Computed values

BEEF-vdW run on wurtzite-derived Mg2PN3, Se atom occupying a N lattice site (next to 2 P), substitution level 1/18 finished: cell spin magnetic moment = 0.999 μ_B, largest on-site spin moment = 0.152 μ_B
DFT-PBEsol run on CdKCO3F (P-6c2), neutral F vacancy, simulation box of 42 atoms finished: cell spin magnetic moment = 1 μ_B, largest on-site spin moment = 0.054 μ_B